Calculated properties

Crystal  Case  Functional  Remark  Result
the reaction CH3C(O)CHC(O)CH2O* → CH3C(O)CHC(CH2)O* + O* on Cu(111)  -  harmonic transition-state theory on RPBE//rev-vdW-DF2  -  log10(k_f/s⁻¹) at 200 °C 2.4; log10(k_f/s⁻¹) at 300 °C 4.2; log10(k_f/s⁻¹) at 400 °C 5.5; log10 of the reverse rate constant in s⁻¹ at 300 °C, per site at unit coverages 7.1
(111)-cut slab of r-phase (R3) HfO2 with 5 cationic layers and vacuum on both sides  indexed on a 5.1 × 5.1 × 5.1 Å cell, at +1.5% biaxial strain, bare, faces named by its polarization as cut  r2SCAN+rVV10  not checked against measurements; the film left that phase as it relaxed, and what it became depends on the search  separation of cation layers 1 and 2 (layer 1 at the face with positive polarization charge) 2.925 Å; separation of cation layers 2 and 3 (layer 1 at the face with positive polarization charge) 2.939 Å; separation of cation layers 3 and 4 (layer 1 at the face with positive polarization charge) 2.937 Å; separation of cation layers 4 and 5 (layer 1 at the face with positive polarization charge) 2.924 Å
SiH2Cl2 + AlI3 → SiHCl2I + AlHI2 (gas-phase ligand exchange)  -  ωB97X-D3(BJ)  -  entropy of activation at 298 K and 1 bar (singlet pathway, from separated reactants) -176.1 J/(mol K); ΔZPVE from the separated reactants to the singlet TS 1.3 kJ mol⁻¹
underdense amorphous InGaZnO4 of density 4.75 g/cm³  O atom (bonded to 3 In and 1 Zn; 3.67 Å from the defect) at an O vacancy (charge +2; the missing O was bonded to 1 In, 1 Ga and 1 Zn; nearest metals In at 2.4 Å, Zn at 2.5 Å, Ga at 3.0 Å, Ga at 3.4 Å and Zn at 3.8 Å)  LAK on r2SCAN geometries  such values missed their lab check; a learned potential made the glass; includes a lasting rearrangement of the glass  ¹⁷O NMR quadrupolar coupling parameter C_Q 1.71 MHz
aqueous Ge(SiH3)2F-SiH3 + F⁻ reaction (Ge–Si cleavage, SiGe cluster model)  3 additional explicit water molecules, 1 M etchant, direct pathway without adduct formation  PBE0-D3(BJ)/SMD//B3LYP-D4  this method missed its lab check; ωB97M-V's barriers for Ge and SiGe are far above those from measured etch rates  largest free energy barrier at 25 °C measured from the reactants or any preceding minimum 151.8 kJ mol⁻¹; log10 k (Eyring, per bond, k in s⁻¹, 25 °C, 1 M etchant) -13.8
release of N,N'-dimethylacetamidinate from adsorbed Al(Me-amd)(C2H5) as Me-amd*, leaving Al(C2H5)*, on Al/Ir-terminated IrAl(110)  Me-amd: N,N'-dimethylacetamidinate  optB88-vdW//rev-vdW-DF2  the same calculation in rev-vdW-DF2 missed its lab check; the saddle has no imaginary mode on a rigid slab  activation energy from the adsorbed reactant 0.25 eV
amorphous MoO3 with 4.1 × 10¹⁴ OH/cm² (model of Mo native oxide)  reaction Mo(cht)(CO)3 → Mo(cht)(CO)2* + CO (Mo(cht)(CO)3 = tricarbonyl(cycloheptatriene)molybdenum), lateral cell area: 1.46 nm²  HSE06-D3(BJ)//r2SCAN+rVV10  not checked against measurements; one patch of a glass that a learned potential made  reaction energy between isolated reactants and isolated products -0.56 eV
one Ru atom on free-standing pristine monolayer 1H-MoTe2  at its deepest site  r2SCAN+rVV10  -  absolute out-of-plane displacement from the sheet mid-plane 0.00 Å; Bader charge of Ru -0.19 e; Hirshfeld magnetic moment of Ru 0.69 μ_B; total magnetic moment 2 μ_B; nearest-neighbour Ru–Mo distance 2.61 Å; nearest-neighbour Ru–Te distance 2.62 Å
the gas-phase dissociative ionization e⁻ + RhCl(NH2) → Rh(NH2) + Cl⁺ + 2 e⁻  -  CCSD(T)//ωB97X-D3(BJ)  not checked against measurements; a ground state's spin is unsure  thermochemical onset at 0 K 16.39 eV
Al(CH2CHCH2)I2 on the mixed aluminum/rhodium-terminated RhAl (110) surface  -  r2SCAN+rVV10//rev-vdW-DF2  the same calculation in rev-vdW-DF2 missed its lab check on binding energies; some starts fell apart, so it may be short-lived  free energy of adsorption with harmonic vibrational contributions at 200 °C and 10 Pa -2.36 eV; free energy of adsorption with harmonic vibrational contributions at 300 °C and 10 Pa -2.05 eV; free energy of adsorption with harmonic vibrational contributions at 400 °C and 10 Pa -1.75 eV
amorphous mixed oxide of indium, gallium and zinc in the atomic proportions 2:1:2  Ga atom (bonded to 4 O; 2.31 Å from the defect) at an O vacancy holding one H (charge +1; as H on metal; the missing O was bonded to 2 Ga and 1 Zn; nearest metals Ga at 1.8 Å, Zn at 2.1 Å, Ga at 2.3 Å, Zn at 2.9 Å and In at 3.2 Å)  LAK on r2SCAN geometries  such values missed their lab check; a learned potential made the glass  C_Q(⁷¹Ga) 26.7 MHz
amorphous In-Ga-Zn oxide (In:Ga:Zn = 3:1:2)  O atom (bonded to 2 In, 1 Ga and 1 Zn; 3.45 Å from the defect) at interstitial H (charge -1; as H on metal; nearest metals Zn at 1.6 Å, Zn at 1.7 Å, Ga at 3.1 Å, In at 3.3 Å and In at 3.3 Å)  HSE06 on r2SCAN geometries  such values missed their lab check; a learned potential made the glass; usually not the lowest form at this charge  ¹⁷O NMR quadrupolar coupling parameter C_Q 2.13 MHz
amorphous In-Ga-Zn oxide (In:Ga:Zn = 2:2:1)  O atom (bonded to 1 Ga and 3 Zn at 1.82 to 2.03 Å), defect-free, quenched sample 4  r2SCAN with semicore states  such values missed their lab check; a learned potential made the glass  ¹⁷O NMR quadrupolar coupling parameter C_Q -2.99 MHz
molybdenum–hafnium neutral-atom pair in isolation  lowest-energy state found, separate α and β spatial orbitals  scalar-relativistic MP2  unlike r2SCAN's  2M_S at R = 1.6 Å 0.00; 2M_S at R = 2 Å 0.00
H-transfer step from adsorbed BHF to the W(110) surface, BHF* → BF* + H*  -  rev-vdW-DF2  not checked against measurements  reaction energy E_rxn, non-interacting separate adsorbates -0.28 eV
gas-phase dissociation SnCl4(NMe3) → SnCl3(NMe3) + Cl  -  ωB97M-V//ωB97X-D3(BJ)  not checked against measurements  bond dissociation energy at 0 K 3.37 eV